DFT results

With HSE06 on r²SCAN geometries, we obtain for a Ga atom (neighbours O at 1.80, 1.89 and 1.90 Å; H at 1.58 Å; nearest metal In at 3.05 Å; 1.58 Å from the defect) at an O vacancy holding one H (charge +1; as H on metal; the missing O was bonded to 1 In, 2 Ga and 1 Zn; nearest metals Ga at 1.7 Å, In at 2.5 Å, Ga at 2.6 Å, Zn at 2.7 Å and Ga at 3.4 Å) in amorphous InGaZnO4 of low density (5.53 g/cm³) (remark: such values missed their lab check; a learned potential made the glass) a quadrupole coupling C_Q of ⁷¹Ga of -26.6 MHz and a field-gradient asymmetry η of 0.31.